r²SCAN run on Fe5Be (Cmmm) finished: crystallographic density D_x = 7.21 g/cc, energy above the convex hull of competing phases = 44 meV per atom, E_coh per atom = 4.53 eV per atom, density of states at the Fermi energy = 0.39 per eV per atom